1. uncovered Ir(111) surface, reaction Hf(NMe2)4 → Hf(NMe2)3* + NMe2* (dissociative adsorption), 1.02 nm² slab cell: rev-vdW-DF2//r²SCAN+rVV10 (remark: not checked against measurements) adsorption energy before reaction (negative if bound) -3.38 eV, reaction energy (from the separated reactants to the product) -2.81 eV, reaction energy (from the separated reactants to the product, at the best site found) -3.11 eV
2. acid ionization of [Cr(H2O)6]³⁺ in water to H⁺ and the conjugate base [Cr(OH)(H2O)5]²⁺: r²SCAN-D4/SMD//B3LYP-D4 with no outer waters and a literature proton hydration energy (remark: the same calculation in ωB97M-V/SMD missed its lab check; the method's mean absolute error on like measurements is 4.0 log units) pKa at 25 °C -5.1
3. Si(111):F with one F per top Si, etch step (*Si)2SiF2 + F2(g) → (*Si)SiF3 + *SiF (F2 breaking the Si-Si back bond; once the site has reacted with 1 F2), lateral cell area of 1.15 nm²: rev-vdW-DF2//r²SCAN+rVV10 (remark: not checked against measurements; an adsorbed atom ends beneath the surface; an adsorbed atom starts beneath the surface) reaction energy (from the separated reactants to the product, at the best site found) -7.11 eV
4. Hf replacing Ga, plus added H, near the interface of an amorphous Al2O3 layer on amorphous InGa3Zn2O8, depth in a-InGa3Zn2O8 = 2.2 Å, relative to interface 1: DFT (r2SCAN) (remark: one site in one model; not checked against measurements) binding energy (positive if bound) relative to a free H atom (Fermi level at the VBM of amorphous InGa3Zn2O8) 4.65 eV, binding energy (positive if bound) relative to a free H atom (Fermi level at mid-gap of amorphous InGa3Zn2O8) 3.79 eV, binding energy (positive if bound) relative to a free H atom (Fermi level at the CBM of amorphous InGa3Zn2O8) 2.94 eV
5. surface-bound Mo(CH3C(CH2)(CH3)N) on molybdenum (110): rev-vdW-DF2 shortest bond from adsorbate Mo to surface Mo 2.40 Å, shortest bond from adsorbate C to surface Mo 2.28 Å, shortest bond from adsorbate H to surface Mo 2.08 Å, shortest bond from adsorbate N to surface Mo 2.12 Å, C-H bond length within the adsorbate 1.14 Å, longest C-C bond length within the adsorbate 1.56 Å
6. Cl-covered Si(001)-(2×1) whose reaction site has one C atom directly underneath, reaction SiCl2(g) + Cl* → SiCl3* (insertion in a surface bond) at a surface Si atom, 2.36 nm² slab cell: r²SCAN+rVV10 zero-point correction to the activation barrier (from the adsorbed state) 0.01 eV, zero-point correction to the transition-state energy (relative to the separated reactants) 0.02 eV, zero-point correction to the adsorption energy before reaction 0.01 eV, zero-point correction to the reaction energy (from the separated reactants to the product) 0.06 eV
7. Si3Ge (P-4m2) with a substitutional As concentration of 3.8×10²⁰/cm³ (3.12% of Ge lattice sites), ordered alloy, neutral dopants in a periodic supercell, undoped r2SCAN lattice parameters, without SOC: LAK on r²SCAN geometries (remark: the same calculation in HSE06 missed its lab check) optical effective mass (undoped host with as many electrons in rigid bands) 0.440 m_e, unscreened plasma energy (undoped host with as many electrons in rigid bands) 1.09 eV
8. aqueous silicon–hydrogen bond oxidation in the Si(GeH3)3–H cluster model of SiGe with H2O2 as the oxidant, 3 more waters included explicitly, 1 mol dm⁻³ etchant, oxidation proceeds stepwise: LC-ωPBE-D3(BJ)/SMD//B3LYP-D4 (remark: this method missed its lab check; the change with temperature is unreliable) log10 of the Eyring rate per bond in s⁻¹ (80 °C, 1 mol/L of etchant) -13.4
9. a-Al2O3 slab with 7.2 surface OH per nm², reaction APTES → C9H22NO3Si* + H* (by N-H scission; APTES = (3-aminopropyl)triethoxysilane), lateral cell area: 1.11 nm²: HSE06-D3(BJ)//r²SCAN+rVV10 (remark: r2SCAN+rVV10 missed its lab check on barriers; crowded by its periodic images; one patch of a glass that a learned potential made; the slab has a lower form) activation barrier (from the adsorbed state) 1.58 eV, transition-state energy (relative to the separated reactants) -0.77 eV
10. rhombohedral ZnInGaO4 [R3m], Li_In defect: r²SCAN with HSE06 band edges + a polaron self-interaction correction (remark: the host's gap may be too narrow; the carriers probably lie mostly on the host's atoms) transition level above valence band (-1/-2) 1.28 eV, transition level below conduction band (-1/-2) 1.74 eV
11. gas-phase dissociative electron attachment e⁻ + SnMe(NMe2) → SnMe⁻ + NMe2: PBE0-D3(BJ)//ωB97X-D3(BJ) (remark: not checked against measurements) thermochemical threshold energy at 0 K 1.67 eV
12. a-SiO2 slab with 4.1 surface OH per nm², tetrakis(dimethylamido)hafnium adsorbed on a full inhibitor layer of 2,2,6,6-tetramethyl-3,5-heptanedione (enol) (bound by Hthd + OH* → C11H19O2* + H2O; 1.4 per nm²), less one molecule per cell,, lateral cell area: 1.45 nm²: ωB97M-V//r²SCAN+rVV10 (remark: not checked against measurements; one patch of a glass that a learned potential made; the slab has a lower form) molecular adsorption energy (negative if bound) -1.31 eV
13. CH3C(CH3)OH adsorbate on Co(0001): RPBE//rev-vdW-DF2 (remark: the same calculation in rev-vdW-DF2 missed its lab check) formation energy (against CH4(g), H2O(g) and H2(g)) 3.83 eV
14. InMe3 adsorbed on W(110), with half a layer of O in threefold hollows (2×1), coverage 0.88 per nm², reacted: split into InCH3 (on W) and 2 × CH3 (on W), 2 In-C bonds opened: r²SCAN+rVV10 (remark: not checked against measurements; other products may be lower) reactive adsorption energy from the gas (negative if exothermic) -2.44 eV
15. the gas-phase dissociation Zr(CH2Ph)Cl3⁺ (rearranged) → Zr(CH2Ph)Cl2 + Cl⁺: ωB97M-V//ωB97X-D3(BJ) (remark: not checked against measurements) dissociation energy at 0 K 10.19 eV
16. a-In–Ga–Zn–O with cation ratio In:Ga:Zn = 2:1:1, In atom (bonded to 5 O and 1 H; to 6 O without the defect; 1.83 Å from the defect) at interstitial H (charge -1; as H on metal; nearest metals Zn at 1.6 Å, In at 1.8 Å, In at 3.2 Å, In at 3.4 Å and Ga at 3.5 Å): HSE06 on r²SCAN geometries (remark: such values missed their lab check, which had only other elements; a learned potential made the glass; usually not the lowest form at this charge; includes a lasting rearrangement of the glass) quadrupole coupling C_Q of ¹¹⁵In -129 MHz
17. Ti adatom on the Al-terminated D0_22-Al3Ti(001) surface, most stable bulk-truncated termination: DFT (r2SCAN) (remark: not checked against measurements; its lowest form is Ti on Al's site plus Al adatom; uses lower magnetic states in which it wasn't relaxed) effective formation energy (against the bulk, stoichiometric crystal at 300 °C) 1.77 eV
18. hydrogenated a-SiCN containing 21 atom % H (Si46N32C26H28 supercell), one Ar atom, most favorable site in one cell, center to nearest glass atom 2.35 Å before insertion, shortest contact after insertion 2.39 Å for Ar–H, no thermal motion: r²SCAN+rVV10 (remark: the glass is a bond-switching model) Bader charge of Ar -0.01 e, largest displacement of an atom of the glass 0.06 Å, strain energy of the glass 0.01 eV
19. aminated monoclinic HfO2(001), with 3.8 bridging NH2 and 3.8 bridging OH per nm², after adsorbing 7.6 HCl per nm², removal of one surface atom as HfCl4(g), 1.05 nm² cell: r²SCAN+rVV10 (remark: not checked against measurements; a rebuilt layer, which a real surface needn't reach; an upper bound; the starting surface has a lower form) removal energy (at the easiest site found, with any ligands taken from the surface) 3.84 eV
20. ZnTe, Cd_Zn defect, charge q = 0, n_def = 1×10²⁰ cm⁻³: PBEsol (partly with r²SCAN force constants) + T-matrix and Boltzmann transport (remark: the same calculation in r2SCAN missed its lab check; a lower structure may have been missed; this charge state may not be the stable one) mean phonon-defect scattering rate from the force-constant change alone (0.5 THz) 0.016 ns⁻¹, mean phonon-defect scattering rate from the force-constant change alone (1 THz) 0.88 ns⁻¹, mean phonon-defect scattering rate from the force-constant change alone (1.5 THz) 22 ns⁻¹, mean phonon-defect scattering rate from the force-constant change alone (2 THz) 9.1 ns⁻¹
21. gas-phase dissociation NiCl2(SMe2)⁻ → NiCl(SMe2) + Cl⁻: ωB97M-V//ωB97X-D3(BJ) (remark: not checked against measurements) dissociation energy at 0 K 1.77 eV
22. CH3C(CH2)CH3 adsorbate on Cu(111): optB88-vdW//rev-vdW-DF2 (remark: the same calculation in rev-vdW-DF2 missed its lab check) adsorption energy (negative if bound) -0.60 eV, formation energy (against CH4(g) and H2(g)) 2.67 eV
23. GaF3 (amorphous), reaction Ga(hfac)* + F* + Hhfac(g) → Ga(hfac)2* + HF(g) at a top Ga atom (originally bonded to 5 F), lateral cell area of 1.39 nm²: ωB97M-V//r²SCAN+rVV10 (remark: not checked against measurements; crowded by its periodic images; one site of one small amorphous model) reaction energy of the ligand's uptake -0.03 eV
24. uncovered Ru(0001) surface, reaction Ru(dmbd)(CO)3 → C9H9O3Ru* + H* (dissociative adsorption; dmbd = 2,3-dimethylbutadiene), 1.01 nm² slab cell: RPBE//r²SCAN+rVV10 (remark: r2SCAN+rVV10 missed its lab check on barriers; a lower path may exist) activation barrier (from the adsorbed state) 1.52 eV, transition-state energy (relative to the separated reactants) 0.81 eV
25. WSi2 [I4/mmm], free-standing 0.78 nm thick (001) film, 6 atomic layers, both faces Si-terminated and cut 1.29 Å above the next W layer, 300 K, current along [010]: PBEsol on rescaled r²SCAN geometries (remark: not checked against measurements) ballistic conductance per width 7.10 G₀/nm, ballistic conductance per cross-sectional area 0.706 ×10¹⁵ S/m², ratio to the bulk's ballistic conductance per area 5.20, ratio to the bulk's conductivity (at the same constant relaxation time) 3.01
26. gaseous WCp(CO)2(NO), name: dicarbonyl(cyclopentadienyl)(nitrosyl)tungsten: ωB97M-V//ωB97X-D3(BJ) change in the cation's energy on relaxing from the neutral's geometry -0.24 eV, change in the anion's energy on relaxing from the neutral's geometry -0.50 eV
27. α-AlF3(01-12) with one extra AlF3 formula unit, ligand transfer F* + SiCl(CH3)3 → Cl* + SiF(CH3)3, which hands Cl to the added Al atom (originally bonded to 5 F), lateral cell area of 1.92 nm²: transition-state theory on rev-vdW-DF2//r²SCAN+rVV10 (remark: r2SCAN+rVV10 missed its lab check on barriers; the barrier may be largely the molecule's release from another site) log10 of the rate of crossing the barrier in s⁻¹ (from the gas at 1 Torr, per free site, 150 °C) -9.1, log10 of the rate of crossing the barrier in s⁻¹ (from the gas at 1 Torr, per free site, 250 °C) -7.2, log10 of the rate of crossing the barrier in s⁻¹ (from the gas at 1 Torr, per free site, 350 °C) -5.9, log10 of the rate constant of crossing the barrier in s⁻¹ (from the adsorbed state, 150 °C) -7.4, log10 of the rate constant of crossing the barrier in s⁻¹ (from the adsorbed state, 250 °C) -3.5, log10 of the rate constant of crossing the barrier in s⁻¹ (from the adsorbed state, 350 °C) -0.9
28. amorphous Si3N4 with 4.3 NH2 and 4.3 NH per nm², reaction N-H* + Hf(MeCp)2Me2 → N-Hf(MeCp)2Me* + CH4 (Hf(MeCp)2Me2 = dimethylbis(methylcyclopentadienyl)hafnium) at a full inhibitor layer of acetylacetone (enol) (bound by Hacac + NH2* → C5H7O2* + NH3; 3.4 per nm²), less one molecule per cell,, 1.16 nm² cell, gas at 10 Pa: transition-state theory on optB88-vdW//r²SCAN+rVV10 (remark: not checked against measurements; a spectator ligand has slipped on or left its metal; its edge-sharing tetrahedra may be unusually reactive; one patch of a glass that a learned potential made; the slab has a lower form; with estimated vibrations) log10 of the net rate per site in s⁻¹, ignoring competing reactions (150 °C) -19.1, log10 of the net rate per site in s⁻¹, ignoring competing reactions (250 °C) -16.1, log10 of the net rate per site in s⁻¹, ignoring competing reactions (350 °C) -14.0
29. a-In–Ga–Zn–O with cation ratio In:Ga:Zn = 1:1:2, O atom (bonded to 2 In and 2 Zn at 1.94 to 2.30 Å), no defects, quench #3: r²SCAN with semicore states (remark: such values missed their lab check; a learned potential made the glass) quadrupole coupling C_Q of ¹⁷O -2.29 MHz
30. β-Ga2O3, As_Ga defect, neutral defect on the octahedrally coordinated Ga site: DFT (PBEsol) distance from As to O (the 2 nearest O) 1.98 Å, stretching force constant between As and O (the 2 nearest O) 4.1 eV/Å², distance from As to O (the 3rd nearest O) 2.04 Å, stretching force constant between As and O (the 3rd nearest O) 2.1 eV/Å², distance from As to O (the 4th nearest O) 2.16 Å, stretching force constant between As and O (the 4th nearest O) 0.8 eV/Å²
31. (Er, F) co-doped anatase TiO2 (1 Er_Ti + 1 F_O in 8 f.u.), lowest-energy ordering found, mechanically free, monoclinic Cm, ideal anatase axes chosen so that a ≤ b: DFT (PBEsol) (remark: not checked against measurements; functionals disagree on whether it's polar; includes local shifts around the defects) mean polar displacement of Ti along a 0.005 Å, mean polar displacement of Ti along b 0.000 Å, mean polar displacement of Ti along c 0.050 Å
32. Si4O5N2 layer on the (001) surface of silicon, Si atom (bonded to 1 O at 1.64 Å, 1 N at 1.74 Å and 2 Si at 2.37 to 2.38 Å; 1.4 Å from the defect's centre; 1.1 Å into the amorphous Si4O5N2 from the interface) at an O vacancy (charge 0; 1.3 Å into the amorphous Si4O5N2 from the interface) in a stack: HSE06 ΔSCF (remark: atoms' shifts narrowly missed their lab check; one small model of the interface; the frozen core made Si's shifts 12% too large in test molecules) core-level Si 2p binding-energy shift (relative to the same atom without the defect) -0.60 eV